DFT results

We ran r²SCAN on the (10-12) surface of Pt2Si3 (P63/mmc) (remark: perhaps lowered by a distortion) and found that its surface energy is 1.21 J/m². When the (111) surface of PdTl2 (Fm-3m) is calculated with r2SCAN+rVV10, the work function is 3.85 eV.